Computed values

According to r²SCAN, Ba3TeO6 (P21/c) has a mass per unit volume of 6.38 g/cm³, an E_hull (compound itself excluded from the hull) of -135 meV per atom and a cohesive energy of the solid of 5.04 eV/atom. According to r²SCAN, Na4NbO4 (I4/mmm) has a mass per unit volume of 4.04 g/cm³, an E_hull (compound itself excluded from the hull) of 219 meV per atom and a cohesive energy of the solid of 4.40 eV/atom. At the r²SCAN level, Ti2AlN (P6_3/mmc) shows a mass per unit volume of 4.35 g/cm³, an E_hull (compound itself excluded from the hull) of -41 meV per atom, a cohesive energy of the solid of 5.73 eV/atom and a density of states at the Fermi level of 0.46 per eV per atom. In experiments on it, the density is 4.31 g/cm³ (H phase, 298 K, from X-ray lattice parameters). According to r²SCAN, Cr2O3F (Pmn2_1) has a mass per unit volume of 4.77 g/cm³, an E_hull (compound itself excluded from the hull) of 18 meV per atom and a cohesive energy of the solid of 5.17 eV/atom. According to HSE, Ba3Tm4O9 (R32) has a mass per unit volume of 7.86 g/cm³ and an E_hull (compound itself excluded from the hull) of 3 meV per atom. According to r²SCAN, Ni3BeZn2 (P-3m1) has a mass per unit volume of 8.13 g/cm³, an E_hull (compound itself excluded from the hull) of 81 meV per atom, a cohesive energy of the solid of 3.69 eV/atom and a density of states at the Fermi level of 0.40 per eV per atom. According to r²SCAN, ScSbSe3 (R3m) has a mass per unit volume of 5.08 g/cm³, an E_hull (compound itself excluded from the hull) of 45 meV per atom and a cohesive energy of the solid of 3.91 eV/atom. At the r²SCAN level, SrSnBi2 (P4/mmm) shows a mass per unit volume of 8.31 g/cm³, an E_hull (compound itself excluded from the hull) of 106 meV per atom, a cohesive energy of the solid of 2.83 eV/atom and a density of states at the Fermi level of 0.58 per eV per atom. At the rev-vdW-DF2 level, AlSbB2O6 (C2/c) shows a mass per unit volume of 4.93 g/cm³ and an E_hull (compound itself excluded from the hull) of 100 meV per atom. According to r2SCAN+rVV10, GaSn2Ge2 (I4_1/amd) has a mass per unit volume of 5.53 g/cm³, an E_hull (compound itself excluded from the hull) of 79 meV per atom, a cohesive energy of the solid of 3.54 eV/atom and a density of states at the Fermi level of 0.35 per eV per atom. At the r2SCAN+rVV10 level, NaLi7Mg4Cd4Bi8 (I-4m2) shows a mass per unit volume of 5.99 g/cm³, an E_hull (compound itself excluded from the hull) of 17 meV per atom and a cohesive energy of the solid of 2.30 eV/atom. At the r2SCAN+rVV10 level, Ba2PbBi2 (Immm) shows a mass per unit volume of 7.77 g/cm³, an E_hull (compound itself excluded from the hull) of 2 meV per atom, a cohesive energy of the solid of 3.42 eV/atom and a density of states at the Fermi level of 0.38 per eV per atom. According to r2SCAN+rVV10, SbAsS3 (Pnma) has a mass per unit volume of 4.17 g/cm³ and a cohesive energy of the solid of 3.23 eV/atom. Experiment gives SbAsS3 (getchellite, P21/c) a density of 3.98 g/cm³ (synthetic, X-ray density). According to r²SCAN, Y4ON3 (C2/m) has a mass per unit volume of 5.96 g/cm³, a cohesive energy of the solid of 6.53 eV/atom and a density of states at the Fermi level of 0.158 per eV per atom. At the GGA-PBEsol level, Na2Li2Cu3Ge2C6 (P-3m1) shows a mass per unit volume of 3.70 g/cm³, an E_hull (compound itself excluded from the hull) of 29 meV per atom and a density of states at the Fermi level of 0.19 per eV per atom. According to r²SCAN, LiPdBe2 (Fm-3m) has a mass per unit volume of 5.12 g/cm³, an E_hull (compound itself excluded from the hull) of 83 meV per atom, a cohesive energy of the solid of 3.59 eV/atom and a density of states at the Fermi level of 0.30 per eV per atom. At the r²SCAN level, Y6Al2BC (Fm-3m) shows a mass per unit volume of 4.17 g/cm³, an E_hull (compound itself excluded from the hull) of 97 meV per atom, a cohesive energy of the solid of 4.94 eV/atom and a density of states at the Fermi level of 0.73 per eV per atom. According to r2SCAN+rVV10, Cs2Pt3SnTe6 (R-3m) has a mass per unit volume of 7.25 g/cm³ and a cohesive energy of the solid of 3.83 eV/atom. According to r²SCAN, Li2CaAl (Fm-3m) has a mass per unit volume of 1.60 g/cm³, an E_hull (compound itself excluded from the hull) of 22 meV per atom, a cohesive energy of the solid of 2.34 eV/atom and a density of states at the Fermi level of 0.71 per eV per atom. According to r2SCAN+U, K2NiO3 (Cmcm) has a mass per unit volume of 3.47 g/cm³. At the r2SCAN+U+rVV10 level, NaTi2BrCl8 (C2/c) shows a mass per unit volume of 2.65 g/cm³ and an E_hull (compound itself excluded from the hull) of 11 meV per atom. At the r²SCAN level, CuNi8F24 (P1) shows a mass per unit volume of 4.47 g/cm³, an E_hull (compound itself excluded from the hull) of 43 meV per atom and a cohesive energy of the solid of 3.84 eV/atom. At the GGA-PBEsol level, FeB2 (Pmmn) shows a mass per unit volume of 5.73 g/cm³ and a density of states at the Fermi level of 0.24 per eV per atom. At the r2SCAN+rVV10 level, Ca3Al2O6 (I4/mmm) shows a mass per unit volume of 3.58 g/cm³, an E_hull (compound itself excluded from the hull) of 39 meV per atom and a cohesive energy of the solid of 6.15 eV/atom. As measured, Ca3Al2O6 (cubic, Pa-3) has a density of 3.04 g/cm³ (298 K). According to r²SCAN, Ti4BN2 (Cmcm) has a mass per unit volume of 4.98 g/cm³, an E_hull (compound itself excluded from the hull) of 26 meV per atom, a cohesive energy of the solid of 6.37 eV/atom and a density of states at the Fermi level of 0.36 per eV per atom. According to r²SCAN, Na2ZnSnGe4 (Cc) has a mass per unit volume of 4.86 g/cm³ and a cohesive energy of the solid of 2.92 eV/atom. At the r2SCAN+U level, NiGeO3 (Pbca) shows a mass per unit volume of 5.35 g/cm³ and an E_hull (compound itself excluded from the hull) of 38 meV per atom. According to r²SCAN, Mg6TiO8 (Fm-3m) has a mass per unit volume of 3.57 g/cm³, an E_hull (compound itself excluded from the hull) of 32 meV per atom and a cohesive energy of the solid of 5.54 eV/atom. According to r²SCAN, AgGaSi2P4 (I-4) has a mass per unit volume of 3.80 g/cm³, an E_hull (compound itself excluded from the hull) of -6 meV per atom and a cohesive energy of the solid of 3.83 eV/atom. According to r²SCAN, NdHf3S6 (I41/amd) has a mass per unit volume of 6.46 g/cm³, an E_hull (compound itself excluded from the hull) of 89 meV per atom and a density of states at the Fermi level of 0.32 per eV per atom. At the optB86b-vdW level, Ge3As2 (R-3m) shows a mass per unit volume of 6.04 g/cm³, an E_hull (compound itself excluded from the hull) of 111 meV per atom and a density of states at the Fermi level of 0.34 per eV per atom. According to r²SCAN, Mg5ZrTa2N8 (P1) has a mass per unit volume of 6.68 g/cm³, an E_hull (compound itself excluded from the hull) of 5 meV per atom and a cohesive energy of the solid of 5.67 eV/atom.